r2SCAN+U predicts that AlMnF5 [Cmcm, No. 63] has a bulk-to-shear modulus ratio of 2.31, a speed of sound (longitudinal) of 6.59 km s⁻¹, a shear-wave speed cs of 3.45 km s⁻¹, a mean sound velocity vm of 3.86 km s⁻¹, a Debye characteristic temperature of 501 K and a κ_min of 1.4 W/(m K). r2SCAN predicts that In4CuPdSr2 [Amm2, No. 38] (remark: metallic, and in good metals electrons carry most of the heat) has a bulk-to-shear modulus ratio of 1.83, a speed of sound (longitudinal) of 3.52 km s⁻¹, a shear-wave speed cs of 1.98 km s⁻¹, a mean sound velocity vm of 2.20 km s⁻¹, a Debye characteristic temperature of 225 K and a κ_min of 0.49 W/(m K). r2SCAN+rVV10 predicts that La6As2P3Te [C2/m, No. 12] (remark: metallic, and in good metals electrons carry most of the heat) has a bulk-to-shear modulus ratio of 1.67, a speed of sound (longitudinal) of 4.81 km s⁻¹, a shear-wave speed cs of 2.78 km s⁻¹, a mean sound velocity vm of 3.08 km s⁻¹, a Debye characteristic temperature of 298 K and a κ_min of 0.61 W/(m K). r2SCAN gives InZnPd4Sc2 [R-3m, No. 166] (remark: metallic, and in good metals electrons carry most of the heat) a bulk-to-shear modulus ratio of 3.70, a speed of sound (longitudinal) of 4.56 km s⁻¹, a shear-wave speed cs of 2.03 km s⁻¹, a mean sound velocity vm of 2.30 km s⁻¹, a Debye characteristic temperature of 268 K and a κ_min of 0.74 W/(m K).